TASK on r2SCAN+rVV10 geometries predicts that a shorted capacitor of polar (Pca21) Hf0.5Zr0.5O2 (001) between Nb(001) electrodes (8 cation planes thick, ordered alloy, bcc Nb strained to fit the film, abrupt single-domain model, polarization counted from cubic fluorite) (remark: not checked against measurements) has a through-thickness electric field in the film (positive along P, negative against it) of -2.0 MV/cm. PBEsol on r2SCAN+rVV10 geometries gives the short-circuited VN(111)/wz-ZnO(0001)/VN(111) heterostructure with each electrode terminated by its N plane (8 cation layers thick, rock-salt VN strained to match the film, abrupt interfaces, single domain) (remark: not checked against measurements; an electrode reconstructed; a band edge is near the Fermi level in r2SCAN+rVV10, so carriers may spill into the film) a through-thickness electric field in the film (positive along P, negative against it) of -3.8 MV/cm. LDA on r2SCAN+rVV10 geometries gives ferroelectric t-BaTiO3(001) (P4mm) between (001)-oriented platinum plates with no voltage across them (17 cation planes, BaO-terminated, fcc Pt strained to the film, abrupt single-domain model, La in place of all the outermost cations at the top interface, polarized away from the top interface) (remark: not checked against measurements) a through-thickness electric field in the film (positive along P, negative against it) of 0.4 MV/cm. TASK on r2SCAN+rVV10 geometries gives a Pca2_1 ZrO2(111) ferroelectric capacitor with Au(111) electrodes under short-circuit boundary conditions (6-cation-layer monodomain film, abrupt interfaces, face-centered cubic gold strained to match, cubic fluorite as the polarization reference) (remark: not checked against measurements; the electrode is strained by up to 6.8%; an electrode reconstructed) a through-thickness electric field in the film (positive along P, negative against it) of -2.7 MV/cm. LDA on r2SCAN+rVV10 geometries predicts that a Pca2_1 Hf0.5Zr0.5O2(111) ferroelectric capacitor with Ir(111) electrodes under short-circuit boundary conditions (6 cation planes thick, ordered alloy, fcc Ir strained to fit the film, abrupt single-domain model, polarization counted from cubic fluorite, with 1 O removed for each outermost cation at its top interface, polarized toward the top interface) (remark: not checked against measurements) has a through-thickness electric field in the film (positive along P, negative against it) of -3.7 MV/cm. RPBE on r2SCAN+rVV10 geometries gives the short-circuited CoSi2/o-Hf0.5Zr0.5O2/CoSi2 heterostructure (polar Pca2_1 phase, Si-terminated electrodes, all layers (001)-oriented) (8 cation planes thick, ordered alloy, fluorite-type CoSi2 strained to fit the film, abrupt single-domain model, polarization counted from cubic fluorite, with 1 O removed for each outermost cation at its top interface, polarized away from the top interface) (remark: not checked against measurements; the electrode is strained by up to 5.1%) a through-thickness electric field in the film (positive along P, negative against it) of 0.7 MV/cm. r2SCAN+rVV10 gives a ferroelectric Pca2_1 ZrO2(001) film sandwiched between Mo(110) electrodes under short-circuit conditions (8-cation-plane slab, molybdenum in the bcc structure strained in plane to fit the ferroelectric, abrupt interfaces, no domain walls, polarization taken relative to the cubic CaF2-type phase) (remark: not checked against measurements) a through-thickness electric field in the film (positive along P, negative against it) of -0.2 MV/cm. LDA on r2SCAN+rVV10 geometries gives a ferroelectric Pca2_1 HfO2(111) film sandwiched between Ru(0001) electrodes under short-circuit conditions (6 cation planes thick, hcp Ru strained to fit the film, abrupt single-domain model, polarization counted from cubic fluorite, with 1/2 O removed and 1/2 F added for each outermost cation at its top interface, polarized toward the top interface) (remark: not checked against measurements) a through-thickness electric field in the film (positive along P, negative against it) of 0.7 MV/cm.